[r2SCAN+rVV10] β-Si3N4(0001) with mixed NH2 (6.0 per nm²) and NH (6.0 per nm²) termination, reaction N-H* + Ru(EtCp)2 → N-Ru(EtCp)* + EtCpH (first ligand exchange), 1.50 nm² surface cell: Ru-N bond length of the newly formed bond in the product = 1.94 Å